DFT results

SrCuMnGe2 (space group I-4m2)
functional: PET-OMat-S (machine-learned potential)
minimum optical phonon frequency ω$_{min}$ at the Γ point (imaginary modes negative): 83.55 1/cm

monoclinic CuGaBr$_{4}$ (space group C2)
functional: PBEsol
median optical transition energy E$_{med}$: 7.106 eV

rhombohedral FeRh$_{4}$Si$_{2}$(10$\bar{1}$1) (space group R$\bar{3}$m), 6.9 Å thick
functional: HSE06
electronic density of states near the Fermi level (within about 0.2 eV): 0.256 states/eV per atom
electron spin polarization in an energy window around E$_{F}$: 2.61 %
highest spin magnetic moment among all atomic sites: 3.583 μ_B

trigonal AcAuAsH (space group P3m1), neutral vacancy on the actinium sublattice (V$_{Ac}$), 32-atom cell, chemical potentials of the pure elements
functional: optPBE-vdW
remark: doubtful: it includes the strain energy of another functional's geometry
E$_{f}$: 5.07 eV

triclinic Hf$_{2}$TiMo$_{3}$N$_{6}$ (space group P1), neutral vacancy on the hafnium sublattice (V$_{Hf}$) (site 2 of 2), 36-atom cell, chemical potentials of the pure elements
functional: r2SCAN+SOC
remark: doubtful: it includes the strain energy of another functional's geometry
E$_{f}$: 3.76 eV

CaTi2O4 (space group Cmcm)
functional: GFN1-xTB (tight binding)
electronic density of states near the Fermi level (within about 0.4 eV): 0.848 states/eV per atom

monoclinic In$_{5}$Sn$_{2}$Bi$_{4}$(100) (space group P2/m), 8.3 Å thick
functional: HSE06
electronic density of states near the Fermi level (within about 0.2 eV): 0.413 states/eV per atom

hexagonal Pt$_{5}$Al(10$\bar{1}$0) (space group P$\bar{6}$2m), 8.3 Å thick
functional: HSE06
remark: doubtful: it includes the strain energy of another functional's geometry
surface energy per unit area: 1.97 J/m^2

tetragonal Ni$_{3}$AuZn$_{2}$(110) (space group P4/mmm), 4.0 Å thick
functional: optPBE-vdW
electronic density of states near the Fermi level (within about 0.2 eV): 0.645 states/eV per atom

Mg2HgZnS4 (space group I-42m)
functional: PBEsol
length of lattice vector a: 5.665 Å
c lattice constant: 11.11 Å
mass per unit volume: 4.125 g/cm3
average distance from each atom to its closest neighbor: 2.383 Å
mean bond length at the Mg site for 4-fold coordination: 2.440 Å

tetragonal NaLiInGaS$_{4}$ (space group I$\bar{4}$)
functional: r2SCAN
B$_{0}$: 41 GPa

tetragonal Zr$_{5}$Cu$_{2}$Al (space group I4/mmm)
functional: PBEsol
computed band-gap energy: 0.00 eV